Simulation summary

[r²SCAN+rVV10] a free-standing (112) film of 8 cation layers cut from tetragonal (P42/nmc) HfO2, indexed on a 3.6 × 3.6 × 5.2 Å cell, with 2 × (O replaced by 2 F) on each face per 36 Å² cell (remark: not checked against measurements): energy of the parent bulk crystal relative to the bulk monoclinic (P21/c) phase = 127.8 meV per cation
[LDA on r²SCAN+rVV10 geometries] free-standing (111) slab of polar orthorhombic (Pca21) ZrO2 with 2 cation layers, polar axis c, with 4 H2O taken up on each face per 46 Å² cell (remark: not checked against measurements): energy of the parent bulk crystal relative to the bulk monoclinic (P21/c) phase = 40.1 meV per cation